Calculated properties

| compound | symmetry | functional | spacing between the uppermost valence band and the next one of like spin [eV] |
|---|---|---|---|
| Sr3ZrV2O9 | C2 | r2SCAN+U | 0.00 |
| NaAl2WO6 | C2/c | r2SCAN+U | 0.00 |
| K2MnI2Cl2 | C2/m | r2SCAN+U+rVV10 | 0.01 |
| BaNdFe2O5 | P4/mmm | r2SCAN+U | 1.56 |
| lithium osmate | R-3c | r2SCAN meta-GGA | 0.19 |
| Sr2HoOsO6 | C2/m | r2SCAN meta-GGA | 0.22 |
| Cs3AgCu2Cl8 | C2/m | r2SCAN+rVV10 | 0.00 |
| BiCrSbO6 | P42nm | r2SCAN+U | 0.00 |